[BLYP+D3(BJ)+SOC] SbAsN6 (R3) (remark: doubtful): mean electron effective mass = 0.61 m_e
[r²SCAN] Mg2Pb3S3Se2 (R-3m): mean electron effective mass = 0.31 m_e
[HSE] Ag3VTe4 (P-43m): mean electron effective mass = 1.07 m_e
[r²SCAN] YLuO4 (C2/m) (remark: doubtful): mean electron effective mass = 5.35 m_e
[r²SCAN] ordered AuBr0.5I0.5 (P-421m) (remark: doubtful): mean electron effective mass = 0.58 m_e
[rVV10] AsAt3 (R-3) (remark: doubtful): mean electron effective mass = 0.24 m_e
[TM] Rb2SrCd2S4 (C2/m): mean electron effective mass = 0.28 m_e
[SCAN+rVV10] ordered YTe0.25Se0.75At (Cm) (remark: doubtful): mean electron effective mass = 0.95 m_e